DFT results

We ran HISS on La_Si near the interface of SiO2 with the polar (0001) and (000-1) faces of 4H-SiC (0.9 Å into the 4H-SiC from interface 2, the C face, (000-1), of 4H-SiC against SiO2, at a site bonded to 4 C, Fermi level at the VBM of 4H-SiC, against double hcp La and Si) (remark: one site in one model; includes a wider rearrangement of the stack; not converged with the cell's size; its depth differs with its charge; a hybrid's energy for a metal is a doubtful reference; not checked against measurements) and found that its ΔHf (q = -3) is 12.59 eV.
We ran PW6B95-D3(BJ)//ωB97X-D3(BJ) on the gas-phase ligand exchange Cu(iPr-amd) + AlI3 → CuI + Al(iPr-amd)I2 (iPr-amd: N,N'-diisopropylacetamidinate) (remark: not checked against measurements) and found that its ΔH_rxn at 298 K is -200.1 kJ mol⁻¹.
When AlMe2(OiPr) adsorbed on bare θ-TaN(0001), ending in Ta (coverage 1.12 per nm², reacted: split into AlC5H12O (on Ta) and H (on Ta), 1 C-H bond opened) is calculated with r2SCAN+rVV10 (remark: this method missed its lab check; counts from the monomer, though the vapour can be largely dimers; the surface is metastable, as it has a lower form; other products may be lower), the reactive adsorption energy relative to the gas-phase molecule (negative = exothermic) is -5.44 eV.
We ran PBEsol on HSE06 geometries on the strontium–strontium complex (Sr(Hf)–Sr(Hf)) in hafnium zirconate (space group Pc) (polar orthorhombic phase, Hf and Zr in alternate (001) planes, charge -1, spin 1/2, about C1 symmetry, nucleus: Zr with 7 O at 2.03 to 2.38 Å, 2.11 Å from the atom with the most spin) (remark: this charge is never the stable one) and found that its Voronoi atomic spin population ρ is -0.008 electrons.